monoclinic RuNb2MgSe6 [P2/m, No. 10] was studied in r2SCAN+rVV10, where its average volume per atom equals 19.9 Å^3/atom.